Simulation summary

Calculations on PtPdNi5 (Imm2) with PET-OMat-S (machine-learned potential) (remark: without LO-TO splitting) yield an ω_max(Γ) of 257 cm^-1. With LDA, we obtain for Cu2HgPbS3Se (Cm) (remark: doubtful: it includes the strain energy of another functional's geometry) a formation enthalpy of -0.27 eV per atom. Calculations on FeIr4Cd3 (P4/mmm) with r2SCAN-L yield a volume of 16.1 A^3/atom. With r2SCAN, we obtain for MgZn5SiO8 (Immm) (on the lattice of Zn5CdSiO8) a photon energy at which the absorption coefficient reaches 10 μm⁻¹ of 4.007 eV, a power reflection coefficient at 589 nm of 11.34 %, a n(589 nm) of 2.016, an optical extinction coefficient at a wavelength of 589 nm of 0.000, a n(193 nm) of 1.989 and an optical extinction coefficient at a wavelength of 193 nm of 0.707. Calculations on Pt5Zn3 (Cmmm) (under uniaxial strain of +2% in the [001] direction, other dimensions fixed) with r2SCAN yield a calculated bandgap energy of 0.00 eV. Calculations on Na2GaI3 (C2/c) with MACE-MPA-0 (machine-learned potential) yield a G_Hill of 7.57 GPa, an E_Hill of 19.67 GPa, a highest Γ-point phonon frequency of the simulation cell of 137.8 cm^-1, a ΔE vs. Immm order of -0.284 meV atom⁻¹, a ν_VRH of 0.299 and a polycrystalline longitudinal elastic wave velocity v_l of 2.627 km s⁻¹. With r2SCAN, we obtain for Y3CuO6 (P-1) a volume of 12.9 A^3/atom. With HSE06, we obtain for Ba2CuFeO3S (P4/nmm) a maximum site-projected spin moment of 4.138 μ_B.